Simulation summary

We ran DFT-r2SCAN on an O atom (bonded to 3 In and 1 Zn; 3.22 Å from the defect) at an O vacancy holding one H (charge +1; as H on metal; the missing O was bonded to 4 In; nearest metals In at 1.9 Å, In at 2.1 Å, In at 2.4 Å, In at 2.6 Å and In at 3.3 Å) in amorphous In-Zn oxide (In:Zn = 2:1) (remark: such values missed their lab check; a learned potential made the glass) and found that its ¹⁷O C_Q is 2.75 MHz and its asymmetry parameter of the nuclear quadrupole interaction is 0.56.
When an O atom (bonded to 1 Ga and 2 Zn; 2.76 Å from the defect) at interstitial H (charge -1; as H on metal; nearest metals Ga at 1.5 Å, Ga at 2.6 Å, Zn at 2.9 Å, Zn at 3.0 Å and Ga at 3.1 Å) in amorphous Ga-Zn oxide (Ga:Zn = 1:2) is calculated with HSE06 on r²SCAN geometries (remark: such values missed their lab check; a learned potential made the glass; usually not the lowest form at this charge; includes a lasting rearrangement of the glass), the ¹⁷O C_Q is 5.87 MHz.
When an O atom (bonded to 1 Ga and 3 Zn; 3.65 Å from the defect) at interstitial H (charge -1; as H on metal; nearest metals Ga at 1.6 Å, In at 2.1 Å, Zn at 2.9 Å, Zn at 3.4 Å and Zn at 3.4 Å) in amorphous In-Ga-Zn oxide (In:Ga:Zn = 1:2:1) is calculated with LAK on r²SCAN geometries (remark: such values missed their lab check; a learned potential made the glass; usually not the lowest form at this charge; includes a lasting rearrangement of the glass), the ¹⁷O C_Q is 4.66 MHz.
We ran LAK on r²SCAN geometries on an O atom (bonded to 1 In and 2 Ga; to 2 In and 2 Ga without the defect; 3.73 Å from the defect) at an O vacancy (charge +2; the missing O was bonded to 3 In and 1 Ga; nearest metals In at 2.3 Å, In at 2.3 Å, Ga at 2.5 Å, In at 2.9 Å and Ga at 3.6 Å) in a-InGaO (In:Ga = 1:2) (remark: such values missed their lab check; a learned potential made the glass; includes a lasting rearrangement of the glass) and found that its ¹⁷O C_Q is 5.54 MHz.
We ran DFT-r2SCAN on an O atom (bonded to 1 In and 2 Ga; 2.64 Å from the defect) at an O vacancy holding one H (charge +1; as H on metal; the missing O was bonded to 1 In, 2 Ga and 1 Zn; nearest metals Ga at 1.8 Å, In at 2.0 Å, Ga at 2.6 Å, Zn at 3.1 Å and Ga at 3.2 Å) in amorphous 3:2:1 indium-gallium-zinc oxide (remark: such values missed their lab check; a learned potential made the glass) and found that its ¹⁷O C_Q is 3.91 MHz and its asymmetry parameter of the nuclear quadrupole interaction is 0.85.
When an O atom (bonded to 2 In and 2 Zn; 2.74 Å from the defect) at an O vacancy with one H 3.4 Å away (charge -1; as H on metal; the missing O was bonded to 2 In, 1 Ga and 1 Zn; the metals nearest to the vacant site are In at 1.9 Å, In at 1.9 Å, In at 2.5 Å, Zn at 2.5 Å and Ga at 3.3 Å) in amorphous In-Ga-Zn oxide (In:Ga:Zn = 3:1:1) is calculated with LAK on r²SCAN geometries (remark: such values missed their lab check; a learned potential made the glass; metals trap two of the electrons, and in HSE06 such forms are almost never as stable as charge +1), the ¹⁷O C_Q is 2.15 MHz.
We ran r²SCAN with semicore states on an O atom (bonded to 3 Ga at 1.85 to 1.91 Å) in a-GaZnO (Ga:Zn = 5:1) (undefected host, quenched structure no. 8) (remark: such values missed their lab check; a learned potential made the glass) and found that its ¹⁷O C_Q is 6.41 MHz.
When an O atom (bonded to 3 Ga at 1.82 to 2.12 Å) in amorphous In-Ga oxide (In:Ga = 1:5) (defect-free, quenched sample 3) is calculated with r²SCAN with semicore states (remark: such values missed their lab check; a learned potential made the glass; the sign means little, as η is near 1), the ¹⁷O C_Q is 5.28 MHz.
We ran HSE06 on r²SCAN geometries on an O atom (bonded to 3 In and 1 Ga; 3.75 Å from the defect) at an O vacancy (charge +2; the missing O was bonded to 2 In and 1 Ga; nearest metals In at 2.0 Å, In at 2.3 Å, Ga at 2.5 Å, In at 3.1 Å and In at 3.4 Å) in amorphous 2:1:1 indium-gallium-zinc oxide (remark: such values missed their lab check; a learned potential made the glass; includes a lasting rearrangement of the glass) and found that its ¹⁷O C_Q is 1.80 MHz.
We ran LAK on r²SCAN geometries on an O atom (bonded to 2 In, 1 Ga and 1 Zn; to 1 In, 1 Ga and 1 Zn without the defect; 2.33 Å from the defect) at an O vacancy with one H 2.2 Å away (charge -1; as H on metal; the missing O was bonded to 1 Ga and 2 Zn; the metals nearest to the vacant site are In at 1.6 Å, In at 1.8 Å, Ga at 2.5 Å, Zn at 2.6 Å and Zn at 3.2 Å) in amorphous 2:1:3 indium-gallium-zinc oxide (remark: such values missed their lab check; a learned potential made the glass; the structure isn't a minimum in HSE06; metals trap two of the electrons, and in HSE06 such forms are almost never as stable as charge +1; includes a lasting rearrangement of the glass) and found that its ¹⁷O C_Q is 2.05 MHz.
We ran DFT-r2SCAN on an O atom (bonded to 2 Ga and 1 Zn; 2.91 Å from the defect) at interstitial H (charge +1; as a hydroxyl; nearest metals Ga at 2.2 Å, Ga at 2.4 Å, Ga at 2.6 Å, Ga at 3.1 Å and Zn at 3.3 Å) in a-GaZnO (Ga:Zn = 2:1) (remark: such values missed their lab check; a learned potential made the glass) and found that its ¹⁷O C_Q is 5.81 MHz and its asymmetry parameter of the nuclear quadrupole interaction is 0.40.
We ran LAK on r²SCAN geometries on an O atom (bonded to 3 In and 1 Zn; 2.66 Å from the defect) at an O vacancy with one H 3.2 Å away (charge -1; as H on metal; the missing O was bonded to 1 In, 1 Ga and 1 Zn; the metals nearest to the vacant site are In at 1.7 Å, In at 2.0 Å, In at 2.3 Å, Zn at 2.3 Å and Zn at 3.7 Å) in amorphous 5:1:6 indium-gallium-zinc oxide (remark: such values missed their lab check; a learned potential made the glass; the structure isn't a minimum in HSE06; metals trap two of the electrons, and in HSE06 such forms are almost never as stable as charge +1) and found that its ¹⁷O C_Q is 2.30 MHz.
When an O atom (bonded to 1 In and 2 Ga; 2.47 Å from the defect) at an O vacancy with one H 4.2 Å away (charge -1; as H on metal; the missing O was bonded to 1 In and 2 Ga; the metals nearest to the vacant site are Zn at 1.7 Å, In at 1.8 Å, In at 2.3 Å, In at 2.4 Å and Ga at 3.5 Å) in amorphous 4:1:1 indium-gallium-zinc oxide is calculated with LAK on r²SCAN geometries (remark: such values missed their lab check; a learned potential made the glass; metals trap two of the electrons, and in HSE06 such forms are almost never as stable as charge +1), the ¹⁷O C_Q is 4.33 MHz.
We ran DFT-r2SCAN on an O atom (bonded to 4 In; 3.52 Å from the defect) at interstitial H (charge -1; as H on metal; nearest metals Zn at 1.7 Å, In at 2.2 Å, In at 2.4 Å, Zn at 3.1 Å and In at 3.1 Å) in a-InZnO (In:Zn = 5:1) (remark: such values missed their lab check; a learned potential made the glass; usually not the lowest form at this charge; includes a lasting rearrangement of the glass) and found that its ¹⁷O C_Q is -2.34 MHz and its asymmetry parameter of the nuclear quadrupole interaction is 0.75.
When an O atom (bonded to 3 In at 2.08 to 2.23 Å) in amorphous In-Ga oxide (In:Ga = 2:1) (defect-free, quenched sample 5) is calculated with LAK on r²SCAN geometries (remark: such values missed their lab check; a learned potential made the glass), the ¹⁷O C_Q is 1.89 MHz.
We ran LAK on r²SCAN geometries on an O atom (neighbours Ga at 1.95 Å (which has 4 O), Ga at 1.99 Å (4 O), Zn at 2.11 Å (5 O), In at 2.33 Å (5 O); 1.64 Å from the defect) at an O vacancy (charge +2; the missing O was bonded to 2 In, 1 Ga and 1 Zn; nearest metals Ga at 1.6 Å, Zn at 1.9 Å, In at 2.5 Å, In at 2.7 Å and In at 3.3 Å) in amorphous 2:1:2 indium-gallium-zinc oxide (remark: such values missed their lab check; a learned potential made the glass; includes a lasting rearrangement of the glass) and found that its ¹⁷O C_Q is -5.25 MHz and its asymmetry parameter of the nuclear quadrupole interaction is 0.54.
We ran DFT-r2SCAN on an O atom (bonded to 3 Ga; 3.34 Å from the defect) at interstitial H (charge +1; as a hydroxyl; nearest metals Ga at 2.3 Å, Ga at 2.4 Å, Ga at 2.7 Å, Ga at 3.0 Å and Ga at 3.0 Å) in amorphous 1:4:1 indium-gallium-zinc oxide (remark: such values missed their lab check; a learned potential made the glass) and found that its ¹⁷O C_Q is 5.00 MHz and its asymmetry parameter of the nuclear quadrupole interaction is 0.19.
When an O atom (bonded to 1 Ga and 2 Zn at 1.87 to 2.01 Å) in amorphous 1:3:6 indium-gallium-zinc oxide (undefected host, quenched structure no. 5) is calculated with r²SCAN with semicore states (remark: such values missed their lab check; a learned potential made the glass), the ¹⁷O C_Q is -5.32 MHz.
We ran DFT-r2SCAN on an O atom (bonded to 2 In and 1 Ga; 2.97 Å from the defect) at an O vacancy holding one H (charge -1; as H on metal; the missing O was bonded to 1 In and 2 Ga; nearest metals Ga at 1.7 Å, Ga at 1.8 Å, In at 2.4 Å, Zn at 2.8 Å and Zn at 3.2 Å) in a-InGaZnO$_4$ (remark: such values missed their lab check; a learned potential made the glass; metals trap two of the electrons, and in HSE06 such forms are almost never as stable as charge +1) and found that its ¹⁷O C_Q is 4.32 MHz and its asymmetry parameter of the nuclear quadrupole interaction is 0.51.
When an O atom (bonded to 3 In and 1 Zn at 2.18 to 2.24 Å) in a-InZnO (In:Zn = 1:5) (undefected host, quenched structure no. 3) is calculated with LAK on r²SCAN geometries (remark: such values missed their lab check; a learned potential made the glass), the ¹⁷O C_Q is -1.03 MHz.
We ran r²SCAN with semicore states on an O atom (bonded to 2 Ga and 2 Zn at 1.85 to 2.19 Å) in amorphous In-Ga-Zn oxide (In:Ga:Zn = 2:3:1) (defect-free, quenched sample 4) (remark: such values missed their lab check; a learned potential made the glass) and found that its ¹⁷O C_Q is -2.09 MHz.
We ran DFT-r2SCAN on an O atom (bonded to 3 In and 1 Zn; 3.23 Å from the defect) at an O vacancy holding two H (charge +2; as one H on metal and a hydroxyl; the missing O was bonded to 2 In and 2 Zn; nearest metals Zn at 1.9 Å, In at 2.4 Å, Zn at 2.7 Å, In at 2.7 Å and Zn at 3.1 Å) in amorphous In-Zn oxide (In:Zn = 1:2) (remark: such values missed their lab check; a learned potential made the glass) and found that its ¹⁷O C_Q is -2.10 MHz and its asymmetry parameter of the nuclear quadrupole interaction is 0.89.
We ran LAK on r²SCAN geometries on an O atom (bonded to 1 In and 3 Zn at 1.96 to 2.13 Å) in a-InZnO (In:Zn = 1:3) (undefected host, quenched structure no. 7) (remark: such values missed their lab check; a learned potential made the glass) and found that its ¹⁷O C_Q is 2.98 MHz.
We ran r²SCAN with semicore states on an O atom (bonded to 3 Ga at 1.84 to 2.01 Å) in amorphous Ga2O3 (defect-free, quenched sample 5) (remark: such values missed their lab check; a learned potential made the glass) and found that its ¹⁷O C_Q is 6.07 MHz.
We ran LAK on r²SCAN geometries on an O atom (bonded to 5 Zn; 3.33 Å from the defect) at interstitial H (charge +1; as a hydroxyl; nearest metals Zn at 2.4 Å, Zn at 2.5 Å, Zn at 2.5 Å, Zn at 2.6 Å and Zn at 2.6 Å) in a-GaZnO (Ga:Zn = 1:5) (remark: such values missed their lab check; a learned potential made the glass) and found that its ¹⁷O C_Q is 3.35 MHz.
We ran HSE06 on r²SCAN geometries on an O atom (bonded to 1 In, 1 Ga and 2 Zn; 2.64 Å from the defect) at an O vacancy (charge +2; the missing O was bonded to 1 In, 2 Ga and 1 Zn; nearest metals In at 2.0 Å, Ga at 2.3 Å, Zn at 2.4 Å, Ga at 2.4 Å and In at 2.7 Å) in amorphous 1:3:2 indium-gallium-zinc oxide (remark: such values missed their lab check; a learned potential made the glass; includes a lasting rearrangement of the glass) and found that its ¹⁷O C_Q is 2.78 MHz.
We ran LAK on r²SCAN geometries on an O atom (bonded to 4 In at 2.20 to 2.38 Å) in amorphous In2O3 (defect-free, quenched sample 6) (remark: such values missed their lab check; a learned potential made the glass) and found that its ¹⁷O C_Q is -1.85 MHz.